| Crystal | Space group | Case | Functional | H2O adsorption energy [eV] |
|---|---|---|---|---|
| CeTh6ZrO16 | R-3m | (0001) surface | DFT (r2SCAN) | -0.66 |
| (001)-oriented scheelite-type O4PbW surface | I4_1/a | - | DFT (r2SCAN) | -0.64 |
| (001)-oriented O7Pb2Si2Zn surface | P4_2/mnm | - | DFT (r2SCAN) | -0.89 |